First-principles data

Be2Co4Al2O11 (001) (C2/c), treated as non-magnetic
functional: PBEsol
ionization potential: 5.2 eV

Mg3Sc6Hf2Te16 (P-3m1)
functional: HSE06
computed least direct gap: 1.22 eV
computed band gap with spin-orbit coupling: 0.82 eV

alpha-ZnP2 (110)
functional: r2SCAN
surface energy: 0.8 J/m2

Hf3N4 (21-30) (P63/m)
functional: r2SCAN
surface energy: 1.4 J/m2

Nd3Au3Sb4 (I-43d)
functional: r2SCAN
volume: 26 Å³/atom

Lu4Sn3O12 (P-1)
functional: r2SCAN
density: 8.65 g/cm³
energy above competing phases: 8 meV/atom
cohesive energy: 6.15 eV/atom

RbAl2SbTe2 (P-4m2)
functional: optB86b-vdW
density: 4.35 g/cm³
energy above competing phases: 36 meV/atom

Cr2MnC2 (Pnma)
functional: r2SCAN
density: 6.72 g/cm³
energy above competing phases: 3 meV/atom
cohesive energy: 5.11 eV/atom
states at Fermi level: 0.38 per eV per atom